LAK on r2SCAN geometries predicts that an In atom (neighbours O at 2.07, 2.08, 2.14, 2.17, 2.28 and 2.35 Å; nearest metal Zn at 2.90 Å; 3.81 Å from the defect) at interstitial H (charge 0; as H on metal; nearest metals Zn at 1.8 Å, In at 2.2 Å, In at 3.0 Å, Zn at 3.1 Å and Zn at 3.3 Å) in a-InGaZnO4 at a low density of 5.53 g/cm³ (remark: a learned potential made the glass; the structure isn't a minimum in HSE06; this form is never the stable one in HSE06) has an atomic s spin population ρs in the PAW sphere of -0.002 electrons, a l = 1 projected spin population in the atom's PAW augmentation sphere of -0.002 electrons and a net spin of d character in the atom's projector augmented-wave sphere of 0.001 electrons.

HSE06 on r2SCAN geometries predicts that a Ga atom (neighbours O at 1.84, 1.93, 1.93, 1.94 and 2.15 Å; nearest metal Ga at 2.87 Å; 2.54 Å from the defect) at interstitial H (charge 0; as H on metal; nearest metals Zn at 1.8 Å, Zn at 2.3 Å, Ga at 2.5 Å, Ga at 2.9 Å and Ga at 3.1 Å) in amorphous Ga-Zn-O with Ga:Zn = 5:1 (remark: a learned potential made the glass; this form is never the stable one in HSE06) has an atomic s spin population ρs in the PAW sphere of -0.002 electrons, a l = 1 projected spin population in the atom's PAW augmentation sphere of -0.003 electrons and a net spin of d character in the atom's projector augmented-wave sphere of 0.000 electrons.

DFT-r2SCAN predicts that a Zn atom (neighbours O at 1.88, 1.97, 2.03 and 2.17 Å; H at 1.83 Å; nearest metal Zn at 2.84 Å; 1.83 Å from the defect) at interstitial H (charge 0; as H on metal; nearest metals Zn at 1.8 Å, Zn at 2.1 Å, Ga at 2.4 Å, Zn at 2.4 Å and Zn at 2.9 Å) in amorphous indium gallium zinc oxide with an atomic ratio of In:Ga:Zn = 1:1:4 (remark: a learned potential made the glass; this form is never the stable one in HSE06) has an atomic s spin population ρs in the PAW sphere of -0.008 electrons, a l = 1 projected spin population in the atom's PAW augmentation sphere of 0.002 electrons and a net spin of d character in the atom's projector augmented-wave sphere of 0.061 electrons.

HSE06 on r2SCAN geometries predicts that an O atom (neighbours Ga at 1.88 Å (which has 4 O), Ga at 1.89 Å (4 O), Ga at 1.90 Å (3 O); 3.1 Å from the defect) at an O vacancy (charge +1; the missing O was bonded to 2 In, 1 Ga and 1 Zn; nearest metals Ga at 1.8 Å, In at 2.2 Å, In at 2.6 Å, Zn at 2.7 Å and Ga at 3.7 Å) in amorphous indium gallium zinc oxide with an atomic ratio of In:Ga:Zn = 3:1:2 (remark: a learned potential made the glass; it may ionize in a larger cell; this form is never the stable one in HSE06) has an atomic s spin population ρs in the PAW sphere of 0.008 electrons and a l = 1 projected spin population in the atom's PAW augmentation sphere of 0.046 electrons.

LAK on r2SCAN geometries gives an In atom (neighbours O at 2.07, 2.07, 2.12, 2.13 and 2.20 Å; nearest metal Zn at 3.18 Å; 5.12 Å from the defect) at an O vacancy (charge +1; the missing O was bonded to 2 Ga and 1 Zn; nearest metals Ga at 1.1 Å, Ga at 2.1 Å, Zn at 2.4 Å, Zn at 3.1 Å and Zn at 3.6 Å) in amorphous indium gallium zinc oxide with an atomic ratio of In:Ga:Zn = 1:3:6 (remark: a learned potential made the glass; this form is never the stable one in HSE06) an atomic s spin population ρs in the PAW sphere of 0.001 electrons, a l = 1 projected spin population in the atom's PAW augmentation sphere of 0.001 electrons and a net spin of d character in the atom's projector augmented-wave sphere of 0.001 electrons.

LAK on r2SCAN geometries gives a Ga atom (neighbours O at 1.86, 1.92, 1.95, 1.99 and 2.02 Å; nearest metal Ga at 2.83 Å; 2.03 Å from the defect) at an O vacancy (charge +1; the missing O was bonded to 3 Ga; nearest metals Ga at 1.7 Å, Ga at 2.0 Å, Ga at 2.1 Å, Ga at 2.8 Å and Ga at 3.4 Å) in amorphous In-Ga-Zn oxide (In:Ga:Zn = 1:4:1) (remark: a learned potential made the glass; this form is never the stable one in HSE06) an atomic s spin population ρs in the PAW sphere of 0.003 electrons, a l = 1 projected spin population in the atom's PAW augmentation sphere of 0.005 electrons and a net spin of d character in the atom's projector augmented-wave sphere of 0.007 electrons.

DFT-r2SCAN predicts that an O atom (neighbours Ga at 1.84 Å (which has 3 O), Zn at 2.11 Å (5 O), In at 2.17 Å (5 O), In at 2.35 Å (5 O); 2.35 Å from the defect) at an O vacancy (charge +1; the missing O was bonded to 1 In, 2 Ga and 1 Zn; nearest metals Ga at 1.9 Å, Zn at 2.0 Å, In at 2.3 Å, Ga at 2.5 Å and Ga at 3.1 Å) in amorphous indium gallium zinc oxide with an atomic ratio of In:Ga:Zn = 1:2:1 (remark: a learned potential made the glass; this form is never the stable one in HSE06) has an atomic s spin population ρs in the PAW sphere of 0.007 electrons and a l = 1 projected spin population in the atom's PAW augmentation sphere of 0.072 electrons.

HSE06 on r2SCAN geometries predicts that a Ga atom (neighbours O at 1.78, 1.89 and 1.92 Å; nearest metal Ga at 2.97 Å; 1.65 Å from the defect) with the most spin in its sphere at an O vacancy (charge +1; the missing O was bonded to 4 Ga; nearest metals Ga at 1.7 Å, Ga at 2.1 Å, Ga at 2.2 Å, Ga at 2.3 Å and Ga at 3.3 Å) in non-crystalline Ga2O3 (remark: a learned potential made the glass; this form is never the stable one in HSE06) has an atomic s spin population ρs in the PAW sphere of 0.144 electrons, a l = 1 projected spin population in the atom's PAW augmentation sphere of 0.125 electrons and a net spin of d character in the atom's projector augmented-wave sphere of 0.005 electrons.

LAK on r2SCAN geometries gives a Ga atom (neighbours O at 1.82, 1.84, 1.85 and 1.88 Å; nearest metal In at 3.05 Å; 4.75 Å from the defect) at an O vacancy (charge +1; the missing O was bonded to 2 In and 2 Ga; nearest metals Ga at 1.8 Å, In at 2.5 Å, Ga at 2.6 Å, In at 2.8 Å and Ga at 3.4 Å) in amorphous In-Ga-O with In:Ga = 2:1 (remark: a learned potential made the glass; it may ionize in a larger cell; this form is never the stable one in HSE06) an atomic s spin population ρs in the PAW sphere of 0.006 electrons, a l = 1 projected spin population in the atom's PAW augmentation sphere of 0.005 electrons and a net spin of d character in the atom's projector augmented-wave sphere of 0.001 electrons.

HSE06 on r2SCAN geometries predicts that an In atom (neighbours O at 2.09, 2.10, 2.13, 2.15, 2.42 and 2.51 Å; nearest metal Ga at 3.09 Å; 2.32 Å from the defect) at an O vacancy (charge +1; the missing O was bonded to 2 In and 2 Ga; nearest metals In at 2.1 Å, Ga at 2.3 Å, In at 2.3 Å, Ga at 2.4 Å and In at 3.0 Å) in amorphous indium gallium zinc oxide with an atomic ratio of In:Ga:Zn = 3:2:1 (remark: a learned potential made the glass; it may ionize in a larger cell; this form is never the stable one in HSE06) has an atomic s spin population ρs in the PAW sphere of 0.006 electrons, a l = 1 projected spin population in the atom's PAW augmentation sphere of 0.000 electrons and a net spin of d character in the atom's projector augmented-wave sphere of 0.000 electrons.

DFT-r2SCAN predicts that an H atom (neighbours Zn at 1.75 Å (which has 4 O), Ga at 1.80 Å (4 O), In at 2.40 Å (4 O); nearest O at 2.52 and 2.55 Å) at an O vacancy holding one H (charge 0; as H on metal; the missing O was bonded to 2 In, 1 Ga and 1 Zn; nearest metals Zn at 1.9 Å, In at 1.9 Å, Zn at 2.7 Å, In at 2.7 Å and In at 3.5 Å) in amorphous indium gallium zinc oxide with an atomic ratio of In:Ga:Zn = 4:1:1 (remark: a learned potential made the glass; it may ionize in a larger cell; this form is never the stable one in HSE06) has an atomic s spin population ρs in the PAW sphere of 0.010 electrons.

LAK on r2SCAN geometries gives an In atom (neighbours O at 2.06, 2.10, 2.18, 2.20, 2.28 and 2.41 Å; nearest metal Ga at 2.96 Å; 4.02 Å from the defect) at an O vacancy (charge +1; the missing O was bonded to 3 Ga; nearest metals Ga at 1.7 Å, Ga at 1.9 Å, Ga at 2.2 Å, Ga at 3.4 Å and Ga at 3.5 Å) in amorphous In-Ga-O with In:Ga = 1:5 (remark: a learned potential made the glass; this form is never the stable one in HSE06) an atomic s spin population ρs in the PAW sphere of 0.002 electrons, a l = 1 projected spin population in the atom's PAW augmentation sphere of 0.002 electrons and a net spin of d character in the atom's projector augmented-wave sphere of 0.001 electrons.

DFT-r2SCAN predicts that a Ga atom (neighbours O at 1.83, 1.83, 1.87 and 1.87 Å; nearest metal Ga at 2.94 Å; 2.49 Å from the defect) at an O vacancy holding two H (charge +1; as two H on metals; the missing O was bonded to 2 Ga and 2 Zn; nearest metals Ga at 2.2 Å, Zn at 2.4 Å, Ga at 2.4 Å, Zn at 2.6 Å and Ga at 3.6 Å) in amorphous Ga-Zn oxide (Ga:Zn = 2:1) (remark: a learned potential made the glass; this form is never the stable one in HSE06) has an atomic s spin population ρs in the PAW sphere of -0.002 electrons, a l = 1 projected spin population in the atom's PAW augmentation sphere of -0.003 electrons and a net spin of d character in the atom's projector augmented-wave sphere of -0.001 electrons.

DFT-r2SCAN predicts that an O atom (neighbours Zn at 1.95 Å (which has 4 O), Zn at 1.98 Å (4 O), Zn at 1.98 Å (4 O), In at 2.24 Å (4 O); 3.75 Å from the defect) at an O vacancy (charge +1; the missing O was bonded to 2 In and 1 Ga; nearest metals In at 2.1 Å, Ga at 2.5 Å, In at 2.6 Å, Zn at 3.1 Å and In at 4.0 Å) in amorphous In-Ga-Zn oxide (In:Ga:Zn = 1:1:2) (remark: a learned potential made the glass; this form is never the stable one in HSE06) has an atomic s spin population ρs in the PAW sphere of 0.007 electrons and a l = 1 projected spin population in the atom's PAW augmentation sphere of 0.069 electrons.

DFT-r2SCAN predicts that a Zn atom (neighbours O at 1.94, 1.97, 2.09 and 2.49 Å; nearest metal In at 2.92 Å; 2.02 Å from the defect) at an O vacancy (charge +1; the missing O was bonded to 1 In, 1 Ga and 1 Zn; nearest metals Ga at 1.7 Å, Zn at 2.0 Å, In at 2.5 Å, Ga at 3.1 Å and In at 3.5 Å) in amorphous indium gallium zinc oxide with an atomic ratio of In:Ga:Zn = 1:3:2 (remark: a learned potential made the glass; this form is never the stable one in HSE06) has an atomic s spin population ρs in the PAW sphere of 0.021 electrons, a l = 1 projected spin population in the atom's PAW augmentation sphere of 0.034 electrons and a net spin of d character in the atom's projector augmented-wave sphere of 0.013 electrons.

DFT-r2SCAN predicts that a Zn atom (neighbours O at 1.88, 1.99, 2.04 and 2.13 Å; nearest metal Zn at 2.75 Å; 5.11 Å from the defect) at an O vacancy (charge +1; the missing O was bonded to 2 Ga and 1 Zn; nearest metals Zn at 1.9 Å, Ga at 2.1 Å, Ga at 2.3 Å, Ga at 3.2 Å and Zn at 3.2 Å) in amorphous Ga-Zn-O with Ga:Zn = 1:1 (remark: a learned potential made the glass; it may ionize in a larger cell; this form is never the stable one in HSE06) has an atomic s spin population ρs in the PAW sphere of 0.005 electrons, a l = 1 projected spin population in the atom's PAW augmentation sphere of 0.002 electrons and a net spin of d character in the atom's projector augmented-wave sphere of 0.002 electrons.

DFT-r2SCAN predicts that an O atom (neighbours Ga at 1.86 Å (which has 5 O), Zn at 1.91 Å (4 O), Zn at 1.94 Å (4 O); 2.46 Å from the defect) at interstitial H (charge 0; as H on metal; nearest metals Zn at 1.8 Å, Zn at 1.8 Å, Zn at 2.0 Å, Zn at 2.6 Å and Ga at 2.8 Å) in amorphous Ga-Zn-O with Ga:Zn = 1:2 (remark: a learned potential made the glass; the structure isn't a minimum in HSE06; this form is never the stable one in HSE06) has an atomic s spin population ρs in the PAW sphere of 0.001 electrons and a l = 1 projected spin population in the atom's PAW augmentation sphere of 0.068 electrons.

DFT-r2SCAN predicts that an O atom (neighbours Zn at 1.92 Å (which has 4 O), In at 2.20 Å (6 O), In at 2.24 Å (6 O), In at 2.24 Å (6 O); 2.43 Å from the defect) at interstitial H (charge 0; as H on metal; nearest metals Zn at 1.8 Å, Zn at 1.8 Å, In at 3.6 Å, In at 3.6 Å and Zn at 3.6 Å) in amorphous In-Zn oxide (In:Zn = 1:1) (remark: a learned potential made the glass; this form is never the stable one in HSE06) has an atomic s spin population ρs in the PAW sphere of 0.005 electrons and a l = 1 projected spin population in the atom's PAW augmentation sphere of 0.093 electrons.

LAK on r2SCAN geometries gives an In atom (neighbours O at 2.03, 2.10, 2.13, 2.21 and 2.32 Å; nearest metal Zn at 2.90 Å; 2.37 Å from the defect) at an O vacancy (charge +1; the missing O was bonded to 1 In and 3 Zn; nearest metals Zn at 2.0 Å, Zn at 2.2 Å, In at 2.4 Å, Zn at 2.8 Å and Zn at 3.4 Å) in amorphous In-Zn-O with In:Zn = 1:3 (remark: a learned potential made the glass; it may ionize in a larger cell; this form is never the stable one in HSE06) an atomic s spin population ρs in the PAW sphere of 0.002 electrons, a l = 1 projected spin population in the atom's PAW augmentation sphere of 0.001 electrons and a net spin of d character in the atom's projector augmented-wave sphere of 0.003 electrons.

HSE06 on r2SCAN geometries gives an H atom (neighbours Ga at 1.57 Å (which has 3 O); nearest O at 2.49 and 2.64 Å) at an O vacancy holding one H (charge 0; as H on metal; the missing O was bonded to 1 In and 2 Ga; nearest metals In at 2.0 Å, Zn at 2.2 Å, In at 3.1 Å, Ga at 3.2 Å and Ga at 3.2 Å) in amorphous indium gallium zinc oxide with an atomic ratio of In:Ga:Zn = 2:3:1 (remark: a learned potential made the glass; this form is never the stable one in HSE06) an atomic s spin population ρs in the PAW sphere of 0.001 electrons.

DFT-r2SCAN predicts that an O atom (neighbours In at 2.04 Å (which has 5 O), In at 2.07 Å (3 O), In at 2.13 Å (5 O); 2.86 Å from the defect) at an O vacancy (charge +1; the missing O was bonded to 1 In and 2 Zn; nearest metals In at 1.7 Å, Zn at 2.1 Å, Zn at 2.7 Å, In at 3.6 Å and In at 3.6 Å) in amorphous In-Zn-O with In:Zn = 5:1 (remark: a learned potential made the glass; this form is never the stable one in HSE06) has an atomic s spin population ρs in the PAW sphere of 0.005 electrons and a l = 1 projected spin population in the atom's PAW augmentation sphere of 0.051 electrons.

DFT-r2SCAN gives an O atom (neighbours Ga at 1.82 Å (which has 3 O), Zn at 1.93 Å (4 O), Zn at 1.93 Å (4 O); 2.76 Å from the defect) at an O vacancy (charge +1; the missing O was bonded to 1 In, 1 Ga and 1 Zn; nearest metals Ga at 1.7 Å, In at 2.3 Å, Zn at 2.4 Å, In at 2.9 Å and Zn at 3.2 Å) in amorphous In-Ga-Zn oxide (In:Ga:Zn = 4:2:3) (remark: a learned potential made the glass; it may ionize in a larger cell; this form is never the stable one in HSE06) an atomic s spin population ρs in the PAW sphere of 0.007 electrons and a l = 1 projected spin population in the atom's PAW augmentation sphere of 0.044 electrons.

HSE06 on r2SCAN geometries predicts that a Zn atom (neighbours O at 1.99, 2.01, 2.02 and 2.05 Å; nearest metal Zn at 3.13 Å; 2.4 Å from the defect) at interstitial H (charge 0; as H on metal; nearest metals In at 1.9 Å, Ga at 2.0 Å, Zn at 2.4 Å, In at 3.5 Å and Zn at 3.6 Å) in amorphous indium gallium zinc oxide with an atomic ratio of In:Ga:Zn = 3:1:1 (remark: a learned potential made the glass; the structure isn't a minimum in HSE06; this form is never the stable one in HSE06) has an atomic s spin population ρs in the PAW sphere of -0.004 electrons, a l = 1 projected spin population in the atom's PAW augmentation sphere of -0.004 electrons and a net spin of d character in the atom's projector augmented-wave sphere of 0.001 electrons.

DFT-r2SCAN predicts that an In atom (neighbours O at 2.07, 2.08, 2.12 and 2.25 Å; nearest metal Ga at 2.96 Å; 2.14 Å from the defect) with the most spin in its sphere at an O vacancy (charge +1; the missing O was bonded to 2 In and 1 Ga; nearest metals Ga at 1.8 Å, In at 2.1 Å, In at 2.4 Å, In at 2.8 Å and Ga at 3.4 Å) in amorphous indium gallium zinc oxide with an atomic ratio of In:Ga:Zn = 2:1:1 (remark: a learned potential made the glass; this form is never the stable one in HSE06) has an atomic s spin population ρs in the PAW sphere of 0.064 electrons, a l = 1 projected spin population in the atom's PAW augmentation sphere of 0.064 electrons and a net spin of d character in the atom's projector augmented-wave sphere of 0.010 electrons.

LAK on r2SCAN geometries predicts that a Ga atom (neighbours O at 1.82, 1.83 and 1.88 Å; nearest metal Ga at 3.04 Å; 1.84 Å from the defect) with the most spin in its sphere at an O vacancy (charge +1; the missing O was bonded to 1 Ga and 2 Zn; nearest metals Ga at 1.8 Å, Zn at 2.0 Å, Zn at 2.2 Å, In at 2.9 Å and Ga at 3.4 Å) in amorphous In-Ga-Zn oxide (In:Ga:Zn = 5:1:3) (remark: a learned potential made the glass; this form is never the stable one in HSE06) has an atomic s spin population ρs in the PAW sphere of 0.048 electrons, a l = 1 projected spin population in the atom's PAW augmentation sphere of 0.069 electrons and a net spin of d character in the atom's projector augmented-wave sphere of 0.010 electrons.

HSE06 on r2SCAN geometries gives an O atom (neighbours Ga at 1.81 Å (which has 3 O), In at 2.12 Å (6 O), Ga at 2.12 Å (5 O); 5.46 Å from the defect) at an O vacancy holding one H (charge 0; as H on metal; the missing O was bonded to 1 In and 3 Zn; nearest metals Zn at 1.9 Å, Zn at 2.2 Å, In at 2.2 Å, Zn at 2.4 Å and Zn at 3.2 Å) in amorphous indium gallium zinc oxide with an atomic ratio of In:Ga:Zn = 2:1:3 (remark: a learned potential made the glass; it may ionize in a larger cell; this form is never the stable one in HSE06) an atomic s spin population ρs in the PAW sphere of 0.005 electrons and a l = 1 projected spin population in the atom's PAW augmentation sphere of 0.061 electrons.

LAK on r2SCAN geometries gives an O atom (neighbours Zn at 2.00 Å (which has 4 O), Zn at 2.10 Å (4 O), In at 2.13 Å (5 O), In at 2.24 Å (6 O); 2.61 Å from the defect) at interstitial H (charge 0; as H on metal; nearest metals Zn at 1.7 Å, Zn at 1.8 Å, Zn at 2.5 Å, Zn at 3.1 Å and In at 3.3 Å) in amorphous In-Zn oxide (In:Zn = 1:2) (remark: a learned potential made the glass; the structure isn't a minimum in HSE06; this form is never the stable one in HSE06) an atomic s spin population ρs in the PAW sphere of 0.002 electrons and a l = 1 projected spin population in the atom's PAW augmentation sphere of 0.066 electrons.

HSE06 on r2SCAN geometries predicts that an In atom (neighbours O at 2.10, 2.12, 2.18, 2.24, 2.26 and 2.44 Å; nearest metal Ga at 3.06 Å; 4.8 Å from the defect) at an O vacancy holding one H (charge 0; as H on metal; the missing O was bonded to 1 In and 2 Ga; nearest metals In at 1.6 Å, Ga at 2.0 Å, Ga at 2.7 Å, Ga at 3.5 Å and In at 3.7 Å) in amorphous In-Ga oxide (In:Ga = 1:1) (remark: a learned potential made the glass; this form is never the stable one in HSE06) has an atomic s spin population ρs in the PAW sphere of 0.002 electrons, a l = 1 projected spin population in the atom's PAW augmentation sphere of 0.001 electrons and a net spin of d character in the atom's projector augmented-wave sphere of 0.001 electrons.